ordered BeTe₀.₇₅Se₀.₂₅ (space group Amm2) by DFT-HSE06 => a-axis lattice constant 3.912 angstrom, unit-cell parameter b 9.589 angstrom, c lattice constant 9.384 angstrom, ρ 4.697 g/cm³, average nearest-neighbour interatomic distance 2.341 angstrom, distance from beryllium to the closest atom in its first coordination shell 2.288 angstrom
FeCaS₂O₈ (space group C2/m) by B3LYP => Debye temperature derived from elastic moduli 458.0 K
Al₇Ag (space group P2/m) by SCAN => calculated E_gap 0.0 eV
Cu₃YLa₂O₆ (space group C2/m) by DFT-PBEsol => E_f -2.3 eV/atom